When Ti2Ru (P-3m1, no. 164) is calculated with DFT-PBEsol, the formation energy is -0.47 eV/atom.
We ran DFT-PBEsol on BaSnF4 (P4/mmm, no. 123) and found that its formation energy is -3.06 eV/atom.
We ran vdW-DF-C09 on N4S5 (P2_1, no. 4) (remark: doubtful: it includes the strain energy of another functional's geometry) and found that its formation energy is 0.26 eV/atom.
When KNa2P (Fm-3m, no. 225) is calculated with SevenNet-l3i5+D3(BJ) (machine-learned potential), the formation energy is -0.35 eV/atom.